Computed values

Al2Ni2Mg (space group P4/mbm) | r²SCAN | real part ε_1 of the complex permittivity for 633 nm light -3.2 | imaginary part of the dielectric constant at a wavelength of 633 nm 25
Au6GaSn2 (space group C2/m) | r²SCAN | real part ε_1 of the complex permittivity for 633 nm light -15 | imaginary part of the dielectric constant at a wavelength of 633 nm 21
GaNi5P2 (space group Immm) | r²SCAN | real part ε_1 of the complex permittivity for 633 nm light -6.8 | imaginary part of the dielectric constant at a wavelength of 633 nm 13
Al2RuTa3C (space group Fd-3m) | r²SCAN | real part ε_1 of the complex permittivity for 633 nm light 4.2 | imaginary part of the dielectric constant at a wavelength of 633 nm 23
Pd3NiLa2Sb4 (space group P-4m2) | r²SCAN | real part ε_1 of the complex permittivity for 633 nm light 1.2 | imaginary part of the dielectric constant at a wavelength of 633 nm 16
Ga2Sc (space group I41/amd) | r²SCAN | real part ε_1 of the complex permittivity for 633 nm light -3.0 | imaginary part of the dielectric constant at a wavelength of 633 nm 30
Ga5Co2Ti (space group I4/mmm) | r²SCAN | real part ε_1 of the complex permittivity for 633 nm light 9.5 | imaginary part of the dielectric constant at a wavelength of 633 nm 28
Y4PSe3 (space group Cmmm) | r²SCAN | real part ε_1 of the complex permittivity for 633 nm light -2.4 | imaginary part of the dielectric constant at a wavelength of 633 nm 3.0
ZnPd2Mg2Sc (space group Pmc21) | r²SCAN | real part ε_1 of the complex permittivity for 633 nm light -12 | imaginary part of the dielectric constant at a wavelength of 633 nm 16
Zr2Co3Ni (space group R-3m) | r²SCAN | real part ε_1 of the complex permittivity for 633 nm light -3.9 | imaginary part of the dielectric constant at a wavelength of 633 nm 28
BaZnPb (space group P63/mmc) | r²SCAN | real part ε_1 of the complex permittivity for 633 nm light -3.5 | imaginary part of the dielectric constant at a wavelength of 633 nm 13
IrRh3Ge4 (space group Pm) | r²SCAN | real part ε_1 of the complex permittivity for 633 nm light 13 | imaginary part of the dielectric constant at a wavelength of 633 nm 18
NbPdS2 (space group P63/mmc) | r²SCAN | real part ε_1 of the complex permittivity for 633 nm light 4.4 | imaginary part of the dielectric constant at a wavelength of 633 nm 9.0
Rh2HfAl (space group I4/mmm) | r²SCAN | real part ε_1 of the complex permittivity for 633 nm light 6.0 | imaginary part of the dielectric constant at a wavelength of 633 nm 19
SrCa5Bi6 (space group P2/m) | r2SCAN+rVV10 | real part ε_1 of the complex permittivity for 633 nm light -1.5 | imaginary part of the dielectric constant at a wavelength of 633 nm 9.0
Mn4Fe2Ga3 (space group P-3m1) | r²SCAN | real part ε_1 of the complex permittivity for 633 nm light -1.7 | imaginary part of the dielectric constant at a wavelength of 633 nm 16